formula  case  method  remark  result
N_O near the interface of SiO2 with the polar (0001) and (000-1) faces of 4H-SiC  depth 0.9 Å from interface 1 into amorphous SiO2, 4H-SiC Si face (0001), site bonded to 2 Si  HISS  one site in one model; its rebonding leaves an atom further out short of a bond; the same calculation in HSE06 missed its lab check  Hubbard U of the defect level, U_eff, with q = 0 as the middle charge state 1.33 eV
V_Si near the interface of Al2O3 on the 4H polytype of SiC, (0001) face  in 4H-SiC, 4.0 Å from C-face Al2O3/4H-SiC(000-1) interface 2, site coordinated by 4 C  r2SCAN  one site in one model; the defect moves or rebonds away from this site; includes a wider rearrangement of the stack; involves a charge that breaks a bond of the interface's own; a broken-symmetry spin state; the same calculation in HSE06 missed its lab check  Hubbard U of the defect level, U_eff, with q = 0 as the middle charge state 0.51 eV
N_O defect near the interface between amorphous Al2O3 and the amorphous InGaZnO4 beneath it  2.7 Å deep in the a-InGaZnO4 layer measured from interface 2, bonded to 1 Ga, 2 In and 1 Zn  TASK  one site in one model; includes a wider rearrangement of the stack; the same calculation in HSE06 missed its lab check  Hubbard U of the defect level, U_eff, with q = +1 as the middle charge state -0.21 eV; Hubbard U of the defect level, U_eff, with q = 0 as the middle charge state -0.52 eV
interstitial O near the interface of amorphous HfO2 on amorphous InGa3Zn2O8  3.4 Å into the amorphous HfO2 from interface 2, bonded to 2 Hf + 1 O at charge +2, bonded to 3 Hf at charge -2  r2SCAN  one site in one model; includes a wider rearrangement of the stack; not converged with the cell's size; the same calculation in HSE06 missed its lab check  Hubbard U of the defect level, U_eff, with q = +1 as the middle charge state 0.63 eV
N dopant at the O site of amorphous In-Zn-O with cation ratio In:Zn = 5:1  O site originally coordinated by three In atoms at 2.04, 2.07 and 2.11 Å  HISS  a learned potential made the glass; not checked against measurements, and a related check on crystals missed; a single hole may be bound too weakly; one site in one model; includes a lasting rearrangement of the glass  effective Hubbard correlation energy U of the defect 0.56 eV
S on Si's site near the interface of pseudomorphic Si0.75Ge0.25 on Si(001)  Δz = 2.1 Å into Si from interface 1, site with coordination 4 (all Si)  HSE06  one site in one model; this method missed its lab check  Hubbard U of the defect level, U_eff, with q = +1 as the middle charge state 0.48 eV
interstitial Ga near the interface of amorphous Al2O3 on amorphous InGa3Zn2O8  6.8 Å into the amorphous InGa3Zn2O8 from interface 1, bonded to 4 O at charge +3, bonded to 1 In + 3 O at charge +1  r2SCAN  one site in one model; includes a wider rearrangement of the stack; not converged with the cell's size; the same calculation in HSE06 missed its lab check  Hubbard U of the defect level, U_eff, with q = +2 as the middle charge state -2.18 eV
Cl interstitial defect near the interface between SiO2 and the underlying Si3N4  depth of 2.5 Å in amorphous SiO2 from interface 2, 1 N neighbor(s) in charge state +1, 1 Si neighbor(s) in charge state -1  HISS  one site in one model; its depth differs with its charge; the same calculation in HSE06 missed its lab check  Hubbard U of the defect level, U_eff, with q = 0 as the middle charge state 1.13 eV
O vacancy close to the o-HfO2(100)/a-Al2O3 heterointerface  o-HfO2, d = 2.8 Å from interface 2, 4 Hf neighbours  r2SCAN  one site in one model; a nearby site is lower; a lower state of another sort isn't counted; the same calculation in HSE06 missed its lab check  Hubbard U of the defect level, U_eff, with q = +1 as the middle charge state -0.03 eV
a-In-Ga-Zn-O (In:Ga:Zn = 2:1:2) containing an O_i defect  site hosting a peroxide anion at net defect charge 0, cation–O distances 1.88 Å (Ga) and 2.24 Å (In) for one atom, 2.19 and 2.24 Å (both In) for the other  HSE06 (relaxed in HSE06)  a learned potential made the glass; not checked against measurements, and a related check on crystals missed; one site in one model; includes a lasting rearrangement of the glass; a lower form of another sort isn't counted  effective Hubbard correlation energy U of the defect -0.98 eV
Al vacancy near the SiO2/Al0.25Ga0.75N interface, polar faces of Al0.25Ga0.75N  0.6 Å into the Al0.25Ga0.75N from interface 1, the metal face, (0001), of Al0.25Ga0.75N against SiO2, at a site bonded to 3 N + 1 O  r2SCAN  one site in one model; includes a wider rearrangement of the stack; the defect moves or rebonds away from this site; not converged with the cell's size; the same calculation in HSE06 missed its lab check  Hubbard U of the defect level, U_eff, with q = +2 as the middle charge state 0.63 eV
interstitial H near the orthorhombic Hf0.5Zr0.5O2(100)/amorphous Al2O3 interface  at a depth of 0.2 Å inside orthorhombic Hf0.5Zr0.5O2 measured from interface 2, with 1 O bond(s) in the +1 charge state and 1 Al bond(s) in the -1 charge state  TASK  one site in one model; the H stays a proton, with its electrons on the stack's own atoms; its depth differs with its charge; the same calculation in HSE06 missed its lab check  Hubbard U of the defect level, U_eff, with q = 0 as the middle charge state -3.22 eV
V_In defect in the vicinity of the interface between Al2O3 and the As-terminated (001) surface of In0.5Ga0.5As  d = 5.4 Å from interface 2 into In0.5Ga0.5As, bottom As-terminated (001) face of In0.5Ga0.5As facing Al2O3, 4-fold As coordination  r2SCAN  one site in one model; the defect moves or rebonds away from this site; the same calculation in HSE06 missed its lab check  Hubbard U of the defect level, U_eff, with q = +2 as the middle charge state -0.03 eV; Hubbard U of the defect level, U_eff, with q = +1 as the middle charge state 0.41 eV; Hubbard U of the defect level, U_eff, with q = 0 as the middle charge state -0.23 eV
oxygen interstitial near the heterointerface of an amorphous Al2O3 film on amorphous In3GaZn2O8  site 2.9 Å deep on the a-Al2O3 side of interface 2, coordination 2 Al + 1 In for q = +2, 2 Al + 1 Zn for q = -2  HISS  one site in one model; the defect moves or rebonds away from this site; its depth differs with its charge; the same calculation in HSE06 missed its lab check  Hubbard U of the defect level, U_eff, with q = 0 as the middle charge state 1.17 eV
vacant O site near the junction of SiO2 with the (111) surface of Si  interface 1, depth 4.5 Å into a-SiO2, 2 silicon neighbors  HSE06  one site in one model; this method missed its lab check  Hubbard U of the defect level, U_eff, with q = +1 as the middle charge state -1.24 eV
O vacancy near the interface in ZrO2/SiO2/Si(001)  second SiO2/ZrO2 interface (3), 0.8 Å into the amorphous SiO2, mixed site with 1 Si and 2 Zr bonds  r2SCAN  one site in one model; a nearby site is lower; a lower state of another sort isn't counted; the same calculation in HSE06 missed its lab check  Hubbard U of the defect level, U_eff, with q = 0 as the middle charge state 1.02 eV
a P vacancy near the interface of pseudomorphic In0.5Ga0.5P on GaAs(001)  6.3 Å into the In0.5Ga0.5P from interface 1, at a site bonded to 2 Ga + 2 In  TASK  one site in one model; includes a wider rearrangement of the stack; the same calculation in HSE06 missed its lab check  Hubbard U of the defect level, U_eff, with q = -2 as the middle charge state 0.02 eV
V_Ga near the interface of Si3N4 on the polar faces of Al0.25Ga0.75N  Al0.25Ga0.75N side of interface 1 (metal face (0001), against Si3N4), 3.2 Å deep, coordinated by 4 N  HISS  one site in one model; the same calculation in HSE06 missed its lab check  Hubbard U of the defect level, U_eff, with q = -1 as the middle charge state 0.36 eV; Hubbard U of the defect level, U_eff, with q = -2 as the middle charge state 0.44 eV
interstitial H near the interface of amorphous Al2O3 on β-Ga2O3(-201)  0.2 Å into the β-Ga2O3 from interface 1, bonded to 1 O at charge +1, bonded to 3 Al at charge -1  HISS  one site in one model; its depth differs with its charge; the same calculation in HSE06 missed its lab check  Hubbard U of the defect level, U_eff, with q = 0 as the middle charge state -3.62 eV
near-interface Si vacancy, HfO2/SiO2 on (001) Si  on the Si side, 7.2 Å from interface 1 (SiO2 on the top (001) face of Si), site with 4 Si nearest neighbors  TASK  one site in one model; a nearby site is lower; a lower state of another sort isn't counted; the same calculation in HSE06 missed its lab check  Hubbard U of the defect level, U_eff, with q = +1 as the middle charge state 0.44 eV
O vacancy close to the o-HfO2(100)/a-SiO2 heterointerface  o-HfO2, d = 3.0 Å from interface 1, 4 Hf neighbours  r2SCAN  one site in one model; the same calculation in HSE06 missed its lab check  Hubbard U of the defect level, U_eff, with q = +1 as the middle charge state 0.13 eV; Hubbard U of the defect level, U_eff, with q = 0 as the middle charge state 1.16 eV; Hubbard U of the defect level, U_eff, with q = -1 as the middle charge state -0.09 eV
gallium vacancy near the heterointerface of pseudomorphic Al0.5Ga0.5N grown on GaN(0001)  interface 1: Ga-polar GaN(0001) against Al0.5Ga0.5N, site 1.0 Å into GaN with 4 N neighbours  HSE06  one site in one model; the defect moves or rebonds away from this site; a broken-symmetry spin state; this method missed its lab check  Hubbard U of the defect level, U_eff, with q = +1 as the middle charge state -0.19 eV
interstitial oxygen in amorphous indium zinc oxide (In:Zn = 1:3)  at a site where it rests at charge 0 as a peroxide ion, with O bonded to Zn at 2.01 Å, Zn at 2.09 Å, In at 2.21 Å, and O bonded to Zn at 1.97 Å, In at 2.15 Å  HSE06  a learned potential made the glass; not checked against measurements, and a related check on crystals missed; a single hole may be bound too weakly; one site in one model  effective Hubbard correlation energy U of the defect -1.03 eV
N vacancy close to the GaN(1-100)/SiO2 interface  0.5 Å deep in GaN from interface 1, site coordinated by 3 Ga and 1 Si  HSE06  one site in one model; this method missed its lab check  Hubbard U of the defect level, U_eff, with q = -2 as the middle charge state 0.52 eV
interstitial H near the orthorhombic Hf0.5Zr0.5O2(100)/amorphous SiO2 interface  depth of 1.8 Å in amorphous SiO2 from interface 1, 1 O neighbor(s) in charge state +1, 1 Si neighbor(s) in charge state -1  TASK  one site in one model; the H stays a proton, with its electrons on the stack's own atoms; its depth differs with its charge; the same calculation in HSE06 missed its lab check  Hubbard U of the defect level, U_eff, with q = 0 as the middle charge state -3.23 eV
interstitial H near the interface of Al2O3 on In-terminated InP(001)  1.7 Å into the InP from interface 2, the lower cation-terminated (001) face of InP against Al2O3, bonded to 1 P at charge +1, bonded to 1 P at charge -1  HISS  one site in one model; its depth differs with its charge; the same calculation in HSE06 missed its lab check  Hubbard U of the defect level, U_eff, with q = 0 as the middle charge state -0.25 eV
Zn on Hf's site near the interface of amorphous HfO2 on amorphous InGaZn4O7  1.0 Å into the amorphous HfO2 from interface 2, at a site bonded to 7 O  HISS  one site in one model; involves a charge at which the stack's own anions bond to each other; not converged with the cell's size; the same calculation in HSE06 missed its lab check  Hubbard U of the defect level, U_eff, with q = -1 as the middle charge state -0.98 eV
Al vacancy close to the Al0.25Ga0.75N(0001)/Al2O3 interface  interface 2: N-polar Al0.25Ga0.75N(000-1) against Al2O3, site 4.1 Å into Al0.25Ga0.75N with 4 N neighbours  TASK  one site in one model; the defect moves or rebonds away from this site; not converged with the cell's size; the same calculation in HSE06 missed its lab check  Hubbard U of the defect level, U_eff, with q = +3 as the middle charge state 0.76 eV
W_Si near the Si4O5N2/Si(001) interface  z = 1.4 Å into a-Si4O5N2 (z = 0 at interface 2), bonding neighbors: 1 N, 3 O  r2SCAN  one site in one model; includes a wider rearrangement of the stack; its rebonding leaves an atom further out short of a bond; the same calculation in HSE06 missed its lab check  Hubbard U of the defect level, U_eff, with q = 0 as the middle charge state 0.04 eV; Hubbard U of the defect level, U_eff, with q = -1 as the middle charge state 0.76 eV
interstitial H near the interface of amorphous SiO2 on β-Ga2O3(010)  0.6 Å into the amorphous SiO2 from interface 2, bonded to 1 O at charge +1, bonded to 1 Ga at charge -1  TASK  one site in one model; the same calculation in HSE06 missed its lab check  Hubbard U of the defect level, U_eff, with q = 0 as the middle charge state -4.29 eV
oxygen interstitial in low-density a-InGaZnO4 with a density of 5.53 g cm⁻³  site hosting a peroxide anion at net defect charge 0, cation–O distances 1.87 Å (Ga) and 1.95 Å (Zn) for one atom, 1.96 and 2.19 Å (both Zn) for the other  DD-PBE0  a learned potential made the glass; not checked against measurements, and a related check on crystals missed; a single hole may be bound too weakly; one site in one model; includes a lasting rearrangement of the glass  effective Hubbard correlation energy U of the defect -0.24 eV
an O vacancy near the interface of amorphous La2O3 on amorphous HfO2  3.2 Å into the amorphous HfO2 from interface 2, at a site bonded to 3 Hf  HSE06  one site in one model; this method missed its lab check  Hubbard U of the defect level, U_eff, with q = 0 as the middle charge state 0.59 eV; Hubbard U of the defect level, U_eff, with q = -1 as the middle charge state 0.16 eV